Simulation summary

crystal	space group	system	theory	remark	result
orpiment (arsenic trisulfide)	No. 14	F(S) defect, site 4e at 0.06 0.71 0.12	DD-RSH-CAM	-	(+1/0) thermodynamic transition level above the valence band edge 1.51 eV; (+1/0) thermodynamic transition level below the conduction band edge 1.52 eV; (0/-1) thermodynamic transition level above the valence band edge 2.28 eV; (0/-1) thermodynamic transition level below the conduction band edge 0.75 eV
TmCsS₂	No. 166	Tm(Cs) defect	r²SCAN+rVV10 with HSE06 band edges	further charges may be stable	ZPL energy for hole capture by the +1 charge state 2.22 eV; Franck–Condon shift for hole capture at charge +1 0.68 eV; average phonon energy ⟨ħω⟩ for hole trapping at a defect of charge +1 22 meV; lower bound on the Huang–Rhys factor S for hole capture in charge state +1 30.6; classical hole capture barrier (q = +1) 0.87 eV; PL band maximum ħω_max for radiative capture of a VBM hole in charge state +1 1.54 eV
M'-gadolinium tantalate(111̄) surface	-	outermost layer O, subsurface 2 O, from the bulk band edges	DFT (r2SCAN)	-	conduction band minimum below the vacuum level 2.90 eV
ordered ZnTe₀.₅Se₀.₅	No. 156	V(Se) defect, in the growth that favours it most	r²SCAN+rVV10 with HSE06 band edges	-	ΔEf(q = +2) with the Fermi energy at the VBM 1.04 eV; ΔEf(q = +1) with the Fermi energy at the VBM 2.00 eV; ΔEf(q = 0) with the Fermi energy at the VBM 2.10 eV
theta-alumina	No. 12	Si(Al)–V(Al)	DFT (r2SCAN)	the host may rearrange around Si_Al–v_Al(+1); the host may rearrange around Si_Al–v_Al(0)	(+1/0) thermodynamic transition level above the valence band edge 0.01 eV
tetragonal strontium molybdate	-	Li(Sr) defect	r²SCAN with HSE06 band edges	-	no. of unpaired electrons for defect charge +1 0.00; no. of unpaired electrons for defect charge 0 1; no. of unpaired electrons for defect charge -1 0.00
wurtzite gallium nitride	-	Al(Ga)–V(N)	hybrid DFT (HSE06)	shallow levels aren't counted	most positive stable charge state 3 e; minimum stable defect charge q 0 e
GaCa₆N₅	No. 193	Li(Ca) defect	DD-RSH-CAM	-	(0/-1) thermodynamic transition level above the valence band edge 1.11 eV; (0/-1) thermodynamic transition level below the conduction band edge 0.99 eV
CaGeBr₄	No. 5	-	r²SCAN+rVV10	-	calculated energy band gap of an isolated layer 3.32 eV; calculated monolayer direct band gap 3.67 eV
monoclinic HfO2	P21/c	F on O's site next to a vacancy of Hf	PBE0	the host may rearrange around F_O–v_Hf(-1); the host may rearrange around v_Hf(-2)	complex binding energy for (F(O)–V(Hf)) (q = -1) formed from F(O) (q = +1) + V(Hf) (q = -2) (positive means attraction) 1.39 eV
monoclinic zirconia	No. 14	Ca(Zr)–Mg(Zr)	hybrid DFT (HSE06)	the host may rearrange around Ca_Zr–Mg_Zr(0)	defect magnetic moment μ in the q = 0 state 0 Bohr magnetons
PtSi3P2	P1	(20-3) surface, ending in 0.5 Si (out of PtSi2P) over SiP and, on the other side, ending in PtSi1.5P (out of PtSi2P) over SiP	DFT (r2SCAN)	-	average surface energy of the two slab faces 1.57 J/m²; half the trace of the mean surface stress tensor (tensile positive) 0.4 N/m
Zn₂CdMgTe₄(001) surface	No. 121	outermost layer a half layer of Zn, subsurface 2 Te	r²SCAN+rVV10	-	displacement of surface zinc atoms away from the middle of the slab -1.39 angstrom
CuGaOS	P21/c	Dy on Cu's site, in the growth that favours it most	r²SCAN with HSE06 band edges	further charges may be stable	ΔHf (EF = E_VBM + Eg/2) 4.25 eV
NbSbO₄	No. 33	V(Sb) defect, in the growth that favours it most	r²SCAN with HSE06 band edges	further charges may be stable	ΔEf(q = +1) with the Fermi energy at the VBM 4.28 eV; ΔEf(q = -1) with the Fermi energy at the VBM 5.00 eV; ΔEf(q = -3) with the Fermi energy at the VBM 6.95 eV
hexagonal plutonium trihydride(101̄0) surface	No. 194	outermost layer a half layer of H, subsurface PuH₂, from the bulk band edges	DFT (r2SCAN)	-	ionization energy 3.97 eV